Calculated properties

Y4ScSe7 [Cm] | HSE06 hybrid DFT | DOS near EF (about ±0.4 eV) 0.143 states/eV per atom
Pt₃Sn₄ [R3̄m], point defect Pb(Sn) (7-fold site), 25% Pb doping | HSE06 hybrid DFT | DOS near EF (about ±0.4 eV) 0.283 states/eV per atom
Nb₃C₂ [R3̄c] | r2SCAN+SOC | DOS near EF (about ±0.4 eV) 0.420 states/eV per atom
MgLa₂CBi [P4/mmm], neutral point defect Bᵢ, 40 atoms per supercell | AM05 | DOS near EF (about ±0.4 eV) 0.473 states/eV per atom
gamma′-Co₄N, point defect Se(N), sublattice concentration 1/8 | DFT (PBEsol) | DOS near EF (about ±0.4 eV) 1.178 states/eV per atom | spin polarization ratio near the Fermi energy -67.51 % | net μ_spin per cell 46.16 μB | maximum local spin moment 1.944 μB
MnFeB₂ [Amm2], neutral point defect Mn(Fe), 24 atoms per supercell | HSE06 hybrid DFT | DOS near EF (about ±0.4 eV) 0.213 states/eV per atom | spin polarization ratio near the Fermi energy -11.73 % | net μ_spin per cell 30.2 μB | maximum local spin moment 3.010 μB
LaPt₂SnP [Cmme], point defect As(P), sublattice concentration 1/6 | r2SCAN meta-GGA (remark: doubtful: the average over energy may be far from the value at the Fermi level itself, and can even change the other way) | DOS near EF (about ±0.4 eV) 0.449 states/eV per atom
lautite (CuAsS), point defect N(S), sublattice concentration 1/8 | HSE06 hybrid DFT | DOS near EF (about ±0.4 eV) 0.136 states/eV per atom
RhCo₂Pt [P4/mmm] | optPBE-vdW | DOS near EF (about ±0.4 eV) 1.413 states/eV per atom | spin polarization ratio near the Fermi energy -29.77 % | maximum local spin moment 1.810 μB
RuWO₅ [Amm2], point defect P(O) (next to 2 Ru and 1 W), sublattice concentration 1/20 | r2SCAN+rVV10 | DOS near EF (about ±0.4 eV) 0.229 states/eV per atom
WRh₃ [P6₃/mmc], point defect Pd(Rh), sublattice concentration 1/18 | DFT-LDA (remark: doubtful: the average over energy may be far from the value at the Fermi level itself, and can even change the other way) | DOS near EF (about ±0.4 eV) 0.727 states/eV per atom
alpha-NbPd₃ | AM05 | DOS near EF (about ±0.4 eV) 0.517 states/eV per atom